Formula  System  Method  Remark  Adsorbate-induced vacuum level shift relative to the adsorbate-free surface [eV]
hydroxyl-covered m-HfO$_{2}$($\bar{1}$11) with terminal OH at 2.3/nm², bridging OH at 2.3/nm² and H$_{2}$O at 2.3/nm²  reacted Si2Cl6 (split into Cl4Si2 (on O) and 2 × Cl (on Hf)), adsorption density 0.76 nm⁻²  r²SCAN on r²SCAN+rVV10 geometries  other products may be lower  0.85